Calculated properties

* Cl_i in amorphous InGaZnO4: HSE06 (relaxed in HSE06) (remark: a learned potential made the glass; not checked against measurements; a lower hop is often missed; one hop doesn't show how mobile it is) standard deviation over sites of the lowest single-hop barrier (charge -1, Cl moves to another place) 0.67 eV
* hafnon (hafnium silicate), Y_Hf–P_Si complex, charge 0, C2v symmetry, local vibrational mode: the only one: HSE06 at r2SCAN's lattice (remark: its lab check passed, but had no case like this; may lie within the host's longitudinal optical band) harmonic wavenumber 1147 cm-1
* gas-phase abstraction Rh(EtCp)(chd) + CH3 → Rh(cyclo[C(CHCH3)CHCHCHCH])(chd) + CH4, chd: 1,3-cyclohexadiene: ωB97X-D3(BJ) activation entropy at 298 K and 1 bar (from separated reactants, doublet path) -134.7 J/(mol K), zero-point contribution to the activation enthalpy (from separated reactants, doublet path) -3.6 kJ/mol
* gallium nitride (GaN), N_i–Sc_Ga complex, in its lowest form at each charge: DFT-r2SCAN (remark: not checked against measurements) relaxation volume (charge -1, Fermi level at the valence band top) 16.5 Å³, relaxation volume (charge -1, Fermi level at the conduction band bottom) 10.8 Å³, slope of the formation energy with tensile biaxial strain in the (001) plane (charge -1, Fermi level at the valence band top) -381 meV/%, slope of the formation energy with tensile strain under uniaxial stress along [100] (charge -1, Fermi level at the valence band top, minimum over orientations) -199 meV/%, slope of the formation energy with tensile strain under uniaxial stress along [100] (charge -1, Fermi level at the valence band top, maximum over orientations) -73 meV/%
* Ge(111):H (1 H per top Ge), etch step (*Ge)SiHF2 → *GeF + SiHF(g) (SiHF leaving), 1.25 nm² cell: HSE06-D3(BJ)//r2SCAN+rVV10 with a ωB97M-V cluster correction (remark: r2SCAN+rVV10 missed its lab check on barriers; the products lie above the transition state; the saddle covers only part of the step; the saddle may be that of another motion) activation barrier 2.71 eV, overall barrier (largest rise from any state to a later one, desorption included) 3.44 eV
* diffusion of the Rh self-interstitial along the coincidence interface of RhAl(110) with O-terminated α-quartz SiO2(0001), matched at 10:6 surface cells, rotated by 0°, SiO2 strained by 0.9% and -1.1%: DFT-PBEsol (remark: the same calculation in r2SCAN missed its lab check; an idealized interface; metastable, as the host can rebuild around the defect; not relaxed in its magnetic state) migration barrier (along [1-10]) 2.72 eV, migration barrier in the easiest direction minus the bulk's 2.18 eV, migration barrier in the easiest direction minus the bulk's, plus the segregation energy -3.81 eV
* CHCCHCHCHC* dissociation into CHCCH* and CHCHC* on the N/Ti-terminated TiN(100) surface: harmonic transition-state theory on optB88-vdW//rev-vdW-DF2 (remark: the same calculation in rev-vdW-DF2 missed its lab check on barriers) log10 of the forward rate constant in s⁻¹ (200 °C) -1.8, log10 of the forward rate constant in s⁻¹ (300 °C) 0.8, log10 of the forward rate constant in s⁻¹ (400 °C) 2.7, log10 of the backward rate constant in s⁻¹ (300 °C, per site at unit coverages) 8.2
* *CHCCHCCHO + *O → *CHCCHCCO + *OH on Rh(100): rev-vdW-DF2 (remark: not checked against measurements) reaction energy (each species adsorbed separately) -0.02 eV
* sinoite (disilicon dinitride oxide), Ni_Si defect, charge -1, spin 3/2, about C1 symmetry, nucleus: Si with 1 O at 1.63 Å and 3 N at 1.68 to 1.73 Å, 3.0 Å from the atom with the most spin: PBEsol on HSE06 geometries (remark: the isotropic part lacks core polarization) isotropic ²⁹Si hyperfine coupling a 1.11 MHz, axial ²⁹Si hyperfine coupling b (A∥ = a + 2b) -0.42 MHz
* amorphous In-Ga-Zn-O (In:Ga:Zn = 3:2:1), O atom (bonded to 4 In; 3.58 Å from the defect) at interstitial H (charge -1; as a hydroxyl; nearest metals In at 2.5 Å, In at 2.6 Å, Ga at 2.6 Å, In at 2.6 Å and In at 2.8 Å): HSE06 on r2SCAN geometries (remark: such values missed their lab check; a learned potential made the glass; it may ionize in a larger cell; metals trap two of the electrons, and in HSE06 such forms are almost never as stable as charge +1) quadrupole coupling C_Q of ¹⁷O -3.11 MHz
* an extra O atom in amorphous Ni50Zr50, in one cell, at the highest saddle of the easiest endless path, with nearby atoms Ni 1.92, Zr 2.06, Zr 2.10, Zr 2.17 Å away, without zero-point energy: DFT-r2SCAN (remark: not checked against measurements; a site's energy may be too low, if the glass itself settled; a most stable site has a host atom moved to another place, and a lower one may have been missed; for H in metallic glasses such barriers are mostly above the measured ones; a learned potential made the glass) activation energy of diffusion 1.90 eV
* SrO:Ba (rock salt, 2 Ba_Sr in 16 f.u.), one quasi-random cell, stress-free: HSE06 on r2SCAN+rVV10 geometries (remark: not checked against measurements) energy relative to 0.875 rock-salt SrO + 0.125 rock-salt BaO 26.1 meV per formula unit
* initially bare InP(110), after adsorbing 24.5 O per nm², 1.47 nm² cell: HSE06//r2SCAN+rVV10 (remark: a rebuilt layer, which a real surface needn't reach; r2SCAN+rVV10 missed its lab check on level shifts) highest occupied level of the slab's upper half (relative to vacuum) -7.68 eV, lowest unoccupied level of the slab's upper half (relative to vacuum) -5.54 eV
* 3C-silicon carbide, C_Si–C_Si complex, 3C polytype, charge +1, spin 1/2, about Cs symmetry, nucleus: Si with 4 C at 1.87 to 1.90 Å, 1.9 Å from the atom with the most spin, mean of 2 alike: DFT-HSE06 net spin on the atom (in its Voronoi cell) 0.008 electrons, net s spin on the atom (in its PAW sphere) -0.004 electrons, net p spin on the atom (in its PAW sphere) -0.008 electrons, net d spin on the atom (in its PAW sphere) 0.010 electrons
* thermal ALD of TaN on N-terminated ε-TaN(10-11) from TaI5, then H2, then NH3, doses: 10 Pa for 2 s then 100 Pa for 10 s then 100 Pa for 10 s, with 5 s purges: a mean-field microkinetic model on rev-vdW-DF2 (worse than guessing on published processes) (remark: this model missed its lab check; the model lacks some of a nitride's states, so a lack of growth may be false; by-products leave only because the model's crowding weakens their binding; self-limited growth; the amount may depend on the film's assumed reach) net N growth per cycle (400 °C) 4.2 atoms/nm², net Ta growth per cycle (400 °C) 3.7 atoms/nm²
* reaction AlH(N(CH3)2)* → AlH* + N(CH3)2* on Al/Cu-terminated η2-CuAl(001) (axes b < c < a): optB88-vdW//rev-vdW-DF2 (remark: this method puts whole depositions too far uphill) reaction energy (each species adsorbed separately) 0.30 eV
* amorphous indium gallium oxide with an atomic In:Ga ratio of 2:1, O atom (bonded to 2 In and 2 Ga; 2.80 Å from the defect) at an O vacancy with one H 4.4 Å away (charge +1; as H on metal; the missing O was bonded to 1 In and 2 Ga; the metals nearest to the vacant site are Ga at 2.1 Å, Ga at 2.5 Å, In at 2.7 Å, In at 3.1 Å and Ga at 3.2 Å): DFT-r2SCAN (remark: such values missed their lab check; a learned potential made the glass) quadrupole coupling C_Q of ¹⁷O -1.55 MHz, field-gradient asymmetry η 0.52
* H12Si108 model of a-Si:H with 10% H, reaction Si-Si + HCl → Si-Cl + H-Si of one molecule with one Si-Si bond, at one 2.29 Å bond picked for a low transition state, with the attacked Si bonded to 4 Si, and the leaving Si to 4 Si at angles of 62°, 111° and 138° to the bond: r2SCAN+rVV10 (remark: a learned potential made the glass; other bonds change too; some cells of the glass have a lower form; the attacked bond doesn't fully break) zero-point correction to the reaction energy (from the free gas and the empty glass) 0.05 eV
* hydroxylated (-111) surface of monoclinic HfO2 with 2.3 terminal and 2.3 bridging OH groups per nm², C atom (in C12H30HfN3; bonded to 2 H, N and C; one of 5 alike) of the adsorbed product of the step O-H* + Hf(NEt2)4 → O-Hf(NEt2)3* + HNEt2, coverage 0.76 per nm²: PBEsol ΔSCF on r2SCAN+rVV10 geometries (remark: not checked against measurements; the product may have lower forms) core-level C 1s binding-energy shift (relative to C bonded to 2 H, N and C in gaseous Hf(NEt2)4, a mean over 8 such atoms) -0.14 eV
* gas-phase silylation Rh(EtCp)(cod) + SiH4 → Rh(SiH3)(cod) + EtCpH, EtCpH: 1-ethylcyclopentadiene, cod: 1,5-cyclooctadiene: PBE0-D3(BJ)//ωB97X-D3(BJ) (remark: not checked against measurements; part of the path wasn't followed, so the barrier may be higher; a lower saddle may exist) transition-state enthalpy at 298 K (relative to the separated reactants, singlet path, step 1 of 2) 110.9 kJ/mol
* SiH2I2* → SiHI2* + H*, Ni/Si-terminated NiSi(111), 1.3 iPr-amd nm⁻² precoverage, 1.54 nm² cell, iPr-amd: N,N'-diisopropylacetamidinate: optB88-vdW//rev-vdW-DF2 (remark: not checked against measurements; an adsorbed state may be short-lived) reaction energy (each species adsorbed separately) -1.06 eV
* CuAl2 (I4/mcm), randomly placed Si atoms on Al sites, 6.2 per 100 lattice sites, or 9% of the Al sites: LDA on PBEsol geometries density of states at the Fermi level 0.31 states/(eV atom)
* substitutional Au on the Hf site in amorphous Hf41Si11N48, mean over sites: PBEsol on r2SCAN geometries (remark: not checked against measurements; a learned potential made the glass; some hops differ from the host atom's; sites were chosen for an easy hop of the host's atom) binding energy to a neighbouring Hf vacancy (positive if they attract) -0.39 eV
* amorphous In-Zn oxide (In:Zn = 2:1), O atom (bonded to 3 In and 1 Zn; 2.64 Å from the defect) at an O vacancy holding one H (charge +1; as H on metal; the missing O was bonded to 4 In; nearest metals In at 1.9 Å, In at 2.1 Å, In at 2.4 Å, In at 2.6 Å and In at 3.3 Å): DFT-r2SCAN (remark: such values missed their lab check; a learned potential made the glass) quadrupole coupling C_Q of ¹⁷O 4.93 MHz, field-gradient asymmetry η 0.31